Ca2Mg3Rh (R-3m) by r²SCAN (remark: metallic, and in good metals electrons carry most of the heat) → B/G 1.87, P-wave velocity V<sub>P</sub> 5.14 km/s, S-wave velocity V<sub>S</sub> 2.87 km/s, Debye velocity 3.20 km/s, Debye temperature θ<sub>D</sub> 331 K, lower limit of lattice thermal conductivity 0.73 W/m·K
BaPd<sub>2</sub>Pt (R-3m) by r²SCAN → DOS at the Fermi level (SOC included) 0.68 per eV per atom
Fr<sub>3</sub>Ag<sub>2</sub>F<sub>9</sub> (P-3m1) by r2SCAN shifted to the HSE06 gap → threshold energy for direct absorption of 1 per micrometer 2.92 eV, calculated onset energy in excess of the band gap E<sub>g</sub> 0.01 eV, threshold energy for direct absorption of 10 per micrometer 2.92 eV, 589 nm absorption coefficient due to k-conserving transitions 0.00 per μm, maximum theoretical PV efficiency for a 0.5-micrometer-thick absorber (direct absorption only) 5.6 %
Eu2B5O9Cl (Pnn2) by HSE06 → calculated band gap E<sub>g</sub> 3.35 eV
Sc<sub>4</sub>NiB<sub>14</sub> (P4/mnc) by r²SCAN → mean imaginary part of the interband dielectric function from 800 to 2500 nm 29
Mg<sub>3</sub>Pd<sub>3</sub>AgZn<sub>2</sub> (P-62m) by r²SCAN → ΔH<sub>f</sub> -0.42 eV per atom
In<sub>3</sub>UPu<sub>2</sub>Te<sub>6</sub> (C2/m) by r2SCAN+rVV10 → mean Bader atomic volume of indium 30.1 Å3, mean Bader atomic volume of uranium 24.4 Å3, mean Bader atomic volume of plutonium 23.7 Å3, mean Bader atomic volume of tellurium 42.4 Å3
Y<sub>4</sub>NpP<sub>5</sub> (Immm) by r²SCAN → magnitude of the Np spin magnetic moment with spin-orbit coupling 3.28 μB
Cd<sub>4</sub>Te<sub>2</sub>SeS (I-42m) by r2SCAN+rVV10 → ab-plane hole mass 0.51 m_0, hole effective mass along the c axis 0.80 m_0
sederholmite (NiSe) by r2SCAN shifted to the HSE06 gap → zero-frequency electronic refractive index 4.06, electronic contribution to the dielectric constant 16.5, refractive index at a wavelength of 589 nm 5.69, double refraction at long wavelengths 0.009, Δn at 589 nm 0.131, threshold energy for direct absorption of 1 per micrometer 1.77 eV
Sc<sub>2</sub>Co<sub>5</sub>SnSi<sub>2</sub> (P4/mbm) by r²SCAN → ΔH<sub>f</sub> -0.42 eV per atom
NaTlIn2Br8 (R32) by r2SCAN+rVV10 → ⟨q<sub>Bader</sub>⟩(Na) 0.89 e, ⟨q<sub>Bader</sub>⟩(Tl) 0.79 e, ⟨q<sub>Bader</sub>⟩(In) 1.45 e, ⟨q<sub>Bader</sub>⟩(Br) -0.57 e
Zr<sub>2</sub>Ir<sub>12</sub>Si<sub>7</sub> (P-3) by r²SCAN → minimum iridium–silicon bond distance d<sub>min</sub> 2.32 angstrom, minimum zirconium–silicon bond distance d<sub>min</sub> 3.01 angstrom
Sr<sub>2</sub>Ir<sub>4</sub>ZnSb<sub>3</sub> (P-4m2) by r²SCAN → mean atomic volume 21.1 A^3/atom
Y<sub>4</sub>MgAu<sub>5</sub> (P4/mmm) by r²SCAN → CIE 1976 lightness 78, a* 5, CIELAB b* 18, C* value in CIELAB color space 19
SrCd<sub>2</sub>MnF<sub>8</sub> (I-4) by r2SCAN+U → ab-plane hole mass 22 m_0
ICl<sub>5</sub> (Pm) by HSE06 → calculated band gap E<sub>g</sub> 0.00 eV
ScFeB4 (Pbam) by r²SCAN → mean imaginary part of the interband dielectric function from 800 to 2500 nm 26
Tl<sub>2</sub>AgCo<sub>3</sub>F<sub>12</sub> (R-3m) by r2SCAN+U → in-plane electron effective mass m*<sub>ab</sub> 11 m_0, electron mass parallel to the c-axis 12 m_0
Mg4RhGa (I4/mcm) by r²SCAN → spectral width of the indefinite-permittivity range 0.00 eV, mean imaginary part of the interband dielectric function from 800 to 2500 nm 35
K4RbBr5 (Immm, #71) by HSE06 → calculated band gap E<sub>g</sub> 5.63 eV
In<sub>2</sub>Te<sub>5</sub> (C2/m) by r2SCAN+rVV10 → ⟨q<sub>Bader</sub>⟩(In) 0.80 e, ⟨q<sub>Bader</sub>⟩(Te) -0.32 e
Na2InGaF6 (R3) by r2SCAN + spin-orbit coupling → valence-band spin splitting 3 meV, magnitude of the conduction-band spin splitting 0.00 meV, spin-splitting coefficient α<sub>CB</sub> 0.06 eV Å
Rb<sub>2</sub>PuCl<sub>5</sub> (Pnma) by r2SCAN+rVV10 → ΔH<sub>f</sub> -2.47 eV per atom
NdPS<sub>4</sub> (I4<sub>1</sub>/acd) by r2SCAN shifted to the HSE06 gap (remark: 4f levels left out) → threshold energy for direct absorption of 1 per micrometer 3.34 eV, calculated onset energy in excess of the band gap E<sub>g</sub> 0.03 eV, threshold energy for direct absorption of 10 per micrometer 4.07 eV, 589 nm absorption coefficient due to k-conserving transitions 0.00 per μm, maximum theoretical PV efficiency for a 0.5-micrometer-thick absorber (direct absorption only) 1.9 %
Al<sub>2</sub>TiCl<sub>8</sub> (P2<sub>1</sub>/c) by r2SCAN+U+rVV10 → shear modulus of elasticity 6.7 GPa, E 16.9 GPa, Poisson's ratio 0.26, ρ 2.25 g/cm3, bulk modulus B 11.0 GPa, universal anisotropy index A^U 2.0
Zr<sub>2</sub>Cr<sub>3</sub>Si (Cmcm) by r²SCAN → ⟨q<sub>Bader</sub>⟩(Zr) 1.14 e, ⟨q<sub>Bader</sub>⟩(Cr) -0.27 e, ⟨q<sub>Bader</sub>⟩(Si) -1.46 e
Cu<sub>3</sub>NbTe<sub>3</sub>S (R3m) by r2SCAN+rVV10 → magnitude of e²qQ/h at the Nb site 13.7 MHz, Nb NQR frequency ν<sub>NQR</sub> (highest line) 2.29 MHz, main component V<sub>zz</sub> of the EFG tensor at Te -10.3 ×10²¹ V/m², (V<sub>xx</sub> − V<sub>yy</sub>)/V<sub>zz</sub> at the Te site 0.13, main component V<sub>zz</sub> of the EFG tensor at S -5.05 ×10²¹ V/m², (V<sub>xx</sub> − V<sub>yy</sub>)/V<sub>zz</sub> at the S site 0.00
Na<sub>2</sub>SrVO(PO<sub>4</sub>)<sub>2</sub> (Pnma) by r2SCAN+U shifted to the HSE06 gap → zero-frequency electronic refractive index 1.70, electronic contribution to the dielectric constant 2.88, refractive index at a wavelength of 589 nm 1.72, double refraction at long wavelengths 0.084, Δn at 589 nm 0.090, Abbe number V<sub>d</sub> 48
Sc2NiPt (Fm-3m) by r²SCAN → imaginary part of the interband dielectric function at 3 eV 7.6, imaginary part of the interband dielectric function at 5 eV 12
Y3GaO6 (Cmc21) by r²SCAN → m<sub>e</sub>* 0.50 m_0
ZnTiV(PO<sub>4</sub>)<sub>3</sub> (Cc) by r2SCAN+U → electron mass 5° off the c-axis 21 m_0, electron effective mass at 5° from the normal to the bc plane 40 m_0